HSE06 hybrid DFT predicts that VW2Se4Te2 [P3m1] has a magnetization M of 0.11 μB per atom. MACE-MPA-0 (machine-learned potential) predicts that Ti6IrGa2 [P-62m] has an arithmetic mean of the Voigt and Reuss shear moduli of 41.85 GPa, a Young's modulus E in the Hill approximation of 113.3 GPa, an elastic tensor component C11 of 186.4 GPa, an elastic tensor component C12 of 100.4 GPa, an elastic tensor component C13 of 114.6 GPa and an elastic tensor component C33 of 137.6 GPa.